DFT results

We ran HSE06 ΔSCF on r²SCAN+rVV10 geometries on a C atom (bonded to H and 2 C; one of 4 alike) of intact adsorbed benzotriazole on amorphous HfO2 with 6.7 OH per nm² (coverage 0.84 per nm²) (remark: not checked against measurements; one small patch, and a learned potential made the glass) and found that its core-level C 1s binding-energy shift (relative to C bonded to H and 2 C in gaseous benzotriazole, 1.38 and 1.40 Å from its heavy neighbours) is -0.70 eV. We ran PBEsol ΔSCF on r²SCAN+rVV10 geometries on a C atom (in C2H6In; bonded to 3 H and In; one of 2 alike) of the adsorbed product of the step O-H* + InMe3 → O-InMe2* + CH4 on hydroxylated α-Al2O3(0001), with 15.3 bridging OH per nm² (coverage 0.73 per nm²) (remark: not checked against measurements; the product may have lower forms) and found that its C 1s core-electron binding energy shift (ΔCEBE) from C attached to 3 H and one In in gaseous Me3In is -1.20 eV. When a C atom (in a molecule with no bond to the surface; bonded to O and Co; one of 2 alike) of intact adsorbed CoCp(CO)2 on (101)-oriented α-cristobalite SiO<sub>2</sub> with a single-silanol surface concentration of 4.9 × 10¹⁴ cm⁻² (surface concentration Γ = 0.61 nm⁻²) is calculated with PBEsol ΔSCF on r²SCAN+rVV10 geometries (remark: not checked against measurements), the core-level C 1s binding-energy shift (relative to C bonded to O and Co in gaseous CoCp(CO)2) is 0.33 eV. We ran RPBE ΔSCF on r²SCAN+rVV10 geometries on a C atom (bonded to H, C and S, and to Ru of the surface) of intact adsorbed thiophene on Ru(0001), with a quarter layer of O in hcp hollows (2×2) (coverage 0.99 per nm²) (remark: not checked against measurements; partly dissociated, with a bond stretched by over 18%; a bond of the surface opens) and found that its core-level C 1s binding-energy shift (relative to C bonded to H, C and S in gaseous thiophene, after adding the adsorbate-free surface's work function) is -1.52 eV.